Computed values

| compound | space group | case | theory | ionization potential (IP) [eV] |
|---|---|---|---|---|
| clinobarylite (BaBe2Si2O7) | - | (0 1 0) facet | r2SCAN meta-GGA | 6.4 |
| BaTiN2 (0 0 1) surface | P4/nmm | - | r2SCAN meta-GGA | 1.8 |
| Na3CrF6 (1 0 -1) surface | P21/c | - | r2SCAN+U | 5.5 |
| ordered ZnSe0.8S0.2 (1 2 0) surface | I-4 | - | r2SCAN+rVV10 | 6.0 |
| LuSc(BO3)2 | R-3 | (10-14) surface | r2SCAN meta-GGA | 6.8 |
| YO(OH) | P21/m | (0 0 1) facet | r2SCAN meta-GGA | 4.9 |
| YBO3 (10-14) surface | R-3c | - | r2SCAN meta-GGA | 6.2 |
| Zn3Te2S (11-20) surface | P3m1 | - | r2SCAN+rVV10 | 5.6 |
| half-Heusler TiCoSb (1 1 0) surface | F-43m | no spin | r2SCAN meta-GGA | 4.4 |
| Sc3RhO6 (21-34) surface | R-3 | - | r2SCAN meta-GGA | 4.5 |
| RbScO2 (0001) surface | P63/mmc | - | r2SCAN meta-GGA | 1.3 |
| Ca2PF (1 1 2) surface | Pmmn | - | r2SCAN meta-GGA | 3.5 |
| AgIn3As2Se2 | P-4m2 | (001) surface | r2SCAN+rVV10 | 5.8 |
| NH4CaCl3 (0 1 0) surface | Pmc21 | - | r2SCAN meta-GGA | 7.5 |
| Mg3MnTe4 (1 1 4) surface | P-4m2 | - | r2SCAN meta-GGA | 5.8 |
| Al4TiO8 (2 0 -1) surface | C2/m | - | r2SCAN meta-GGA | 8.4 |